At the DFT (PBEsol) level, AuZn3 [Pm-3m] shows a softest optical mode frequency at q = 0 (negative if unstable) of 77.16 cm⁻¹. At the PBE+D3(BJ) level, orthorhombic TaIrS$_4$ [Pmn2$_1$, No. 31] (+0.8% biaxial strain in the (001) plane) shows a strain energy E$_s$ of 1.514 meV atom⁻¹ and a mean biaxial stress (tension positive) of 1.710 GPa. At the PET-MAD-S 1.6+D3(BJ) (machine-learned potential) level, CdI2-type hafnium(IV) sulfide (-3% biaxial strain in the (0001) plane) shows a softest optical mode frequency at q = 0 (negative if unstable) of 170.6 cm⁻¹. At the PET-OMAD-S (machine-learned potential) level, monoclinic IrPd$_2$Au$_3$ [C2/m, No. 12] (-0.8% biaxial strain in the (100) plane) shows a volume per atom of 15.5 Å^3/atom.